Formula, Case, Theory, "Average B–Si bond length (3 bonds of the defect B, 64-site supercell, single k-point) [Å]"
zinc-blende SiGe, "defect pair of a B substitutional on Ge and a Sb substitutional on Si, ordered alloy, charge state 0, C_3v symmetry", PBEsol at r2SCAN's lattice, 2.073